Computed values

1. Mg5Cd in Amm2: HSEsol computed E_gap 0.00 eV
2. tetragonal Al2Te3 in I4_1md, tetragonal, +1.2% uniaxial strain along [110]: HSE computed E_gap 2.42 eV; vs experimental value: unstrained Al2Te3 (phase not stated): band gap 2.5 eV